LDA gives Nb₂S₅ (C2/m, #12) (remark: doubtful: it includes the strain energy of another functional's geometry) a formation energy of -0.87 eV per atom.

PET-MAD-S 1.6 (machine-learned potential) gives GaB₄N₃P₂ (R3m, #160) (remark: without LO-TO splitting) a highest zone-center phonon of 1138 cm⁻¹.

PBEsol gives HfPd4Sn3 (R-3m) (on the lattice of HfPd4Al3) a theoretical band gap of 0.00 eV.

HSE06 gives InCu₂Ni₂Pd (P3m1, #156) a density of states within about 0.2 eV of the Fermi level of 0.343 states/eV per atom.